Simulation summary

According to rVV10, Hf3S5Se [No. 8] (remark: without LO-TO splitting) has a highest zone-center phonon of 317 cm⁻¹.
According to DD-r²SCANH, Rb2NaRhI5Br [Cm] has a calculated band gap of 3.20 eV.
At the optB88-vdW level, CaPbSe2 [No. 166] shows a volume of 28.5 Å³ per atom.
At the r²SCAN level, MgTi5 [No. 187] (at 5 gigapascals) shows a density of states within about 0.2 eV of the Fermi level of 0.839 states/eV per atom.